| crystal | functional | remark | rate per path of hopping in the second easiest direction (25 °C) [s⁻¹] | rate per path of hopping in the second easiest direction (100 °C) [s⁻¹] | rate per path of hopping in the second easiest direction (250 °C) [s⁻¹] | rate per path of hopping in the second easiest direction (400 °C) [s⁻¹] |
|---|---|---|---|---|---|---|
| isolated In adatom on H-terminated Si(100)-(2×1) (one H per dimer atom) | transition-state theory on rev-vdW-DF2 with r2SCAN+rVV10's prefactor | the same calculation in r2SCAN+rVV10 missed its lab check on barriers | 1e+06 | 1.5e+07 | 3.2e+08 | 1.8e+09 |
| a single C adatom on Mo(100) | transition-state theory on RPBE with PBEsol's prefactor | the same calculation in r2SCAN+rVV10 missed its lab check on barriers; probably depends on the cell's size | 7e-17 | 5.3e-11 | 0.00026 | 1.4 |
| a single Rh adatom on bare GaAs(110) | transition-state theory on HSE06//r2SCAN+rVV10 with r2SCAN+rVV10's prefactor | the same calculation in r2SCAN+rVV10 missed its lab check on barriers; it lies within the top layers, so is no ordinary adatom; the saddle lies beneath the surface | 1.1e-10 | 3.2e-06 | 0.38 | 250 |
| isolated phosphorus atom adsorbed on pristine monoclinic HfO$_2$($\bar{1}$11) | transition-state theory on rev-vdW-DF2 with r2SCAN+rVV10's prefactor | the same calculation in r2SCAN+rVV10 missed its lab check on barriers | 4e-09 | 6.6e-05 | 4.3 | 2000 |
| isolated Mn adatom on Cu(110) | transition-state theory on r2SCAN+rVV10 | this method missed its lab check on barriers | 4.1e-06 | 0.017 | 220 | 41000 |
| single Ga adatom on clean InAs(110) | transition-state theory on rev-vdW-DF2 with r2SCAN+rVV10's prefactor | the same calculation in r2SCAN+rVV10 missed its lab check on barriers | 14000 | 600000 | 4.3e+07 | 4.6e+08 |
| single F adatom on clean RuO$_2$(110) | transition-state theory on r2SCAN+rVV10 with rev-vdW-DF2's prefactor | this method missed its lab check on barriers; the slab's magnetism may be an artefact | 2.4e-38 | 2.9e-28 | 8.6e-17 | 2e-10 |
| a single N adatom on bare α-quartz SiO2(0001), closed by siloxane bridges | transition-state theory on r2SCAN+rVV10 | this method missed its lab check on barriers; the search for paths was incomplete; the adatom is metastable, as it's lower once it enters or rearranges the surface; the prefactor is assumed, and may be tenfold off; only a scale, as the barrier is under 3 kT | 3.1e+12 | 4.4e+12 | 7.3e+12 | 1e+13 |
| a single In adatom on bare NiAl(110) | transition-state theory on RPBE with r2SCAN+rVV10's prefactor | the same calculation in r2SCAN+rVV10 missed its lab check on barriers | 3.5e+07 | 2.8e+08 | 3e+09 | 1.1e+10 |
| single Ge adatom on Ge(100)-(2×1), with one H on each dimer atom | transition-state theory on rev-vdW-DF2 | the same calculation in r2SCAN+rVV10 missed its lab check on barriers; the prefactor is assumed, and may be tenfold off | 5.2e-10 | 1.8e-05 | 2.9 | 2300 |
| single Cl adatom on bare rutile TiO2(110) | transition-state theory on PBEsol with r2SCAN+rVV10's prefactor | the same calculation in r2SCAN+rVV10 missed its lab check on barriers; depends on the slab's thickness | 0.80 | 260 | 190000 | 7.5e+06 |
| isolated Cr adatom on Al(110) | transition-state theory on r2SCAN+rVV10 | this method missed its lab check on barriers; the adatom is metastable, as it's lower once it enters or rearranges the surface | 1.1e-08 | 0.00015 | 8.4 | 3600 |